DFT results

Calculations on gaseous CI⁺ (singlet, cation of: iodomethylidyne radical) with ωB97X-D3(BJ) yield a d(C–I) of 1.886 Å.
With ωB97X-D3(BJ), we obtain for the transition state of the gas-phase oxidative addition Rh(C2H4)Cp + CH3CH2I → Rh(C2H4)(C2H5)CpI (on the singlet potential energy surface) a breaking C–I bond length of 2.40 Å, a Mayer bond order of the breaking C–I bond of 0.67, a d(Rh–C) of the forming bond of 2.59 Å, a Mayer bond order of the forming Rh-C bond of 0.28, a d(Rh–I) of the forming bond of 2.65 Å and a Mayer bond order of the forming Rh-I bond of 0.58.
With ωB97X-D3(BJ), we obtain for the transition state of the gas-phase oxidative addition Ir(acac)(CO)2 + CH3CH2I → Ir(C2H5)(acac)I(CO)2 (singlet path; acac: acetylacetonate) a breaking C–I bond length of 2.55 Å, a Mayer bond order of the breaking C–I bond of 0.64, a d(Ir–C) of the forming bond of 2.67 Å, a Mayer bond order of the forming Ir-C bond of 0.32, a d(Ir–I) of the forming bond of 2.72 Å and a Mayer bond order of the forming Ir-I bond of 0.52.
With ωB97X-D3(BJ), we obtain for the gas-phase oxidative addition CoCp(CO) + CH3CH2I → Co(C2H5)CpI(CO) a d(C–I) of the broken bond in the product of 3.23 Å, a product Mayer bond order for the broken carbon–iodine bond of 0.00, a new Co–C bond length in the product of 1.99 Å, a MBO of the newly formed Co–C bond in the product of 0.93, a new Co–I bond length in the product of 2.51 Å and a MBO of the newly formed Co–I bond in the product of 0.98.
Calculations on the pre-reaction complex of the gas-phase oxidative addition Ru(CO)₄ + CH₃CH₂I → Ru(C₂H₅)I(CO)₄ (singlet spin state) with ωB97X-D3(BJ) yield a C–I separation for the bond that undergoes scission in the reaction of 2.14 Å, a C–I Mayer BO (bond cleaved in the reaction) of 0.99, a ruthenium–carbon distance for the bond that the reaction forms of 3.80 Å, a Mayer bond order of the Ru–C bond formed in the reaction of 0.00, a ruthenium–iodine distance for the bond that the reaction forms of 2.68 Å and a Mayer bond order of the Ru–I bond formed in the reaction of 0.66.
Calculations on the reactant complex of the gas-phase oxidative addition RhCp + CH3CH2I → Rh(C2H5)CpI (triplet state) with ωB97X-D3(BJ) yield a C–I separation for the bond that undergoes scission in the reaction of 2.14 Å, a C–I Mayer BO (bond cleaved in the reaction) of 0.99, a rhodium–carbon distance for the bond that the reaction forms of 3.78 Å, a Mayer bond order of the Rh–C bond formed in the reaction of 0.00, a rhodium–iodine distance for the bond that the reaction forms of 2.59 Å and a Mayer bond order of the Rh–I bond formed in the reaction of 0.59.
With ωB97X-D3(BJ), we obtain for the transition state of the gas-phase oxidative addition Ir(C2H4)Cp + CH3CH2I → Ir(C2H4)(C2H5)CpI (on the singlet potential energy surface) a breaking C–I bond length of 2.41 Å, a Mayer bond order of the breaking C–I bond of 0.70, a d(Ir–C) of the forming bond of 2.73 Å, a Mayer bond order of the forming Ir-C bond of 0.23, a d(Ir–I) of the forming bond of 2.67 Å and a Mayer bond order of the forming Ir-I bond of 0.51.
Calculations on the transition state of the gas-phase oxidative addition CoCp(CO) + CH3CH2I → Co(C2H5)CpI(CO) (triplet path) with ωB97X-D3(BJ) yield a breaking C–I bond length of 2.49 Å, a Mayer bond order of the breaking C–I bond of 0.51, a d(Co–C) of the forming bond of 2.02 Å, a Mayer bond order of the forming Co-C bond of 0.63, a d(Co–I) of the forming bond of 2.61 Å and a Mayer bond order of the forming Co-I bond of 0.67.
Calculations on the transition state of the gas-phase reaction HfI4 + Si(OCH3)(OSiH3)3 → Hf(OSi(OSiH3)3)I3 + CH3I (singlet path; second reactant: a molecular model of a methoxy group; surface modeled: silica) with ωB97X-D3(BJ) (remark: another of the model's groups binds in the highest saddle, which may lie too low) yield a d(C–I) of the forming bond of 2.92 Å and a Mayer bond order of the forming C-I bond of 0.45.
With ωB97X-D3(BJ), we obtain for TS(RhCl(CO)₂ + CH₃CH₂I → Rh(C₂H₅)ClI(CO)₂, gas-phase oxidative addition) (on the singlet potential energy surface) a breaking C–I bond length of 2.60 Å, a Mayer bond order of the breaking C–I bond of 0.52, a d(Rh–C) of the forming bond of 2.41 Å, a Mayer bond order of the forming Rh-C bond of 0.45, a d(Rh–I) of the forming bond of 2.56 Å and a Mayer bond order of the forming Rh-I bond of 0.73.
With ωB97X-D3(BJ), we obtain for the transition state of the gas-phase oxidative addition Mo(CH2CHCH2)Cp(CO) + CH3CH2I → Mo(CH2CHCH2)(C2H5)CpI(CO) (on the singlet potential energy surface) a breaking C–I bond length of 2.47 Å, a Mayer bond order of the breaking C–I bond of 0.60, a d(Mo–C) of the forming bond of 2.87 Å, a Mayer bond order of the forming Mo-C bond of 0.33, a d(Mo–I) of the forming bond of 2.83 Å and a Mayer bond order of the forming Mo-I bond of 0.70.
With ωB97X-D3(BJ), we obtain for the pre-reaction complex of the gas-phase oxidative addition Co(CO)₂(NO) + CH₃CH₂I → Co(C₂H₅)I(CO)₂(NO) (singlet spin state) (remark: spin-contaminated) a C–I separation for the bond that undergoes scission in the reaction of 2.13 Å, a C–I Mayer BO (bond cleaved in the reaction) of 1.01, a cobalt–carbon distance for the bond that the reaction forms of 3.53 Å, a Mayer bond order of the Co–C bond formed in the reaction of 0.00, a cobalt–iodine distance for the bond that the reaction forms of 2.62 Å and a Mayer bond order of the Co–I bond formed in the reaction of 0.47.